Calculated properties

Hf2V3Ge4 [P21/c, No. 14] by r²SCAN → DOS at the Fermi level 0.51 per eV per atom
W2CoIr9 [P4/mmm] by r²SCAN → DOS at the Fermi level 0.47 per eV per atom
Mg3Ag4Ga4 [C2/m, No. 12] by r²SCAN → DOS at the Fermi level 0.31 per eV per atom
SrNiIrAs2 [I-4m2] by r²SCAN → DOS at the Fermi level 0.56 per eV per atom
La3AuGe [P-1] by r²SCAN → DOS at the Fermi level 0.71 per eV per atom
Sr3Mg2Al7 [R-3m, No. 166] by r²SCAN → DOS at the Fermi level 0.40 per eV per atom
Y2PtGa3 [Cm, No. 8] by r²SCAN → DOS at the Fermi level 0.39 per eV per atom
Co2IrPt3 [Cmmm, No. 65] by r²SCAN → DOS at the Fermi level 0.79 per eV per atom
LaFe2SiB [I4mm] by r²SCAN → DOS at the Fermi level 0.53 per eV per atom
K2Cr3As3 [Amm2, No. 38] by r²SCAN → DOS at the Fermi level 0.21 per eV per atom
La2Sc2Mg15 [R-3m] by r²SCAN → DOS at the Fermi level 0.67 per eV per atom
Cs3U2NpSe6 [C2/m] by r²SCAN+rVV10 → DOS at the Fermi level 0.093 per eV per atom
Zr4C3 [C2/m, No. 12] by r²SCAN → DOS at the Fermi level 0.32 per eV per atom
CaCo6As4 [P-6m2, No. 187] by r²SCAN → DOS at the Fermi level 0.47 per eV per atom
Sc3GaTe2 [C2/m, No. 12] by r²SCAN → DOS at the Fermi level 0.21 per eV per atom
Cu3Nb(PO4)4 [Pm] by r²SCAN → DOS at the Fermi level 0.071 per eV per atom